Calculated properties

When the initial uptake of bis(cyclopentadienyl)dihydridomolybdenum with no inhibitor on bare Mo(110) versus AlN(0001), with NH2 on three in four of the top Al atoms and NH3 on the rest (precursor at 10 Pa) is calculated with transition-state theory on optB88-vdW//r²SCAN+rVV10 (no better than guessing on published processes) (remark: r2SCAN+rVV10 missed its lab check on sticking probabilities; first steps on ideal surfaces, not a film's selectivity; this approach missed its lab check on selectivity; uptake on Mo(110) may be too high), the log10 of the relative uptake rate on Mo(110) versus AlN at 150 °C is 32.1, the log10 of the relative uptake rate on Mo(110) versus AlN at 250 °C is 26.8 and the log10 of the relative uptake rate on Mo(110) versus AlN at 350 °C is 23.2.